orthorhombic Sc-Mn-Rh compound Sc₂MnRh₃ (Cmmm), (1 0 0) surface plane, 8.7 Å slab | DFT (r2SCAN) | density of states within about 0.2 eV of the Fermi level 0.495 states/eV per atom | spin polarisation near the Fermi level -14.89 % | largest spin moment on one atom 4.341 μB
Ta2WMo (Fm-3m), neutral W-on-Ta antisite, 32-atom cell | hybrid DFT (HSE06) | density of states within about 0.4 eV of the Fermi level 0.612 states/eV per atom